Computed values

HSE run on V_O–F pair near the monoclinic HfO2(001)/amorphous SiO2 heterointerface, 0.5 Å into the monoclinic HfO2 from interface 2 (remark: one site in one model; shallow levels aren't counted; includes a wider rearrangement of the stack) finished: q_stable at E_F = E_VBM of monoclinic HfO2 = 1 e, stable charge state at E_F = E_CBM of monoclinic HfO2 = -2 e
r2SCAN+rVV10 run on (001)-oriented polar orthorhombic ZrO2 (space group Pca2_1) between short-circuited titanium-terminated TiN(111) electrodes, 8 cation planes thick, rock-salt TiN strained to fit the film, abrupt single-domain model, polarization counted from cubic fluorite, polarized from bottom to top, with one O moved from the film's outermost layer into the electrode at the top interface, one per 80 Å², neutral cell (remark: not checked against measurements; an electrode reconstructed; the defect may be spread over several sites) finished: distance from the removed atom's site to the nearest zirconium after ionic relaxation = 1.90 Å, distance from the removed atom's site to the nearest oxygen after ionic relaxation = 2.27 Å, distance from the removed atom's site to the nearest nitrogen after ionic relaxation = 2.47 Å, relaxed d_min(O–Ti) for the moved O = 2.15 Å, distance from the moved O to the nearest O (after relaxation) = 2.94 Å, relaxed d_min(O–N) for the moved O = 2.93 Å